First-principles data

| Compound | Symmetry | Case | Theory | Remark | Result |
|---|---|---|---|---|---|
| In₃AsSb₂ | P3m1 | - | DFT (PBEsol) | doubtful | density of states within about 0.4 eV of the Fermi level 0.059 states/eV per atom |
| As₂Se₃ | - | neutral missing As atom in a sheet, simulation box of 30 atoms | HSEsol | - | computed gap between filled and empty levels 1.140 eV; net spin moment of the cell 1 μB; largest spin moment on one atom 0.366 μB |
| Ru2PSb | Pmn21 | (100) surface, 4.7 Å film | r2SCAN meta-GGA | doubtful: it includes the strain energy of another functional's geometry | surface energy 1.36 J/m² |
| TeSe | P4/mmm | - | optB88-vdW | - | density of states within about 0.2 eV of the Fermi level 0.660 states/eV per atom |
| CrMnSb2 | Pnnm | - | r2SCAN meta-GGA | doubtful: the average over energy may be far from the value at the Fermi level itself, and can even change the other way | spin polarisation near the Fermi level 14.72 % |
| AlVC2 | P3m1 | (11-20) surface, 8.5 Å film | DFT (PBE) | - | electron affinity 4.06 eV |
| PtCuAl4 | I422 | Cd substituting for Al, 1 in 16 | RPBE | - | density of states within about 0.4 eV of the Fermi level 0.372 states/eV per atom |
| (112̄0)-oriented Ta₂BP surface | R3̄m | 5.0 Å thick | DFT (PBEsol) | - | work function 4.58 eV |
| TaMoCN | P3m1 | neutral missing N atom, 36-atom supercell, elemental reference states | DFT (PBE) | - | formation energy 2.78 eV |
| Co3PdSi4 | R3 | Ga substituting for Co, 1 in 12 | DFT (PBE) | doubtful: it includes the strain energy of another functional's geometry | substitution energy 2.98 eV |
| (110)-oriented β-NiMn surface | - | 6.1 Å thick | DFT (PBEsol) | - | net magnetic moment 2.13 μB per atom |
| HfTe₂ | P3̄m1 | 2D sheet, 1L nanosheet | PBE+D3(BJ) | - | work function 4.69 eV |